At the BLYP level, Zr3Te2S (R32) ((0001) plane strained biaxially by +0.8%) shows a V/N of 23.8 Å³ per atom.
According to GFN1-xTB (tight binding), ordered Ga0.75Al0.25N (P3m1) ((10-10) plane strained biaxially by -1.2%) has a V/N of 12.6 Å³ per atom.